Se-Sb-Te-Ag glass (25 at.% Sb, 20 at.% Te and 5 at.% Ag, balance Se) by r2SCAN+rVV10 (remark: a learned potential made the glass; its conductivities tend to be high) → Cahill-Pohl minimum thermal conductivity at 300 K 0.26 W/(m K), Cahill-Pohl minimum thermal conductivity at high temperature 0.27 W/(m K), longitudinal speed of sound 2.29 km/s, transverse speed of sound 1.21 km/s
Si28.9Mg13.6O29.9N27.6 glass by r2SCAN+rVV10 (remark: a learned potential made the glass) → Cahill-Pohl minimum thermal conductivity at 300 K 1.4 W/(m K), Cahill-Pohl minimum thermal conductivity at high temperature 1.9 W/(m K), longitudinal speed of sound 8.24 km/s, transverse speed of sound 4.70 km/s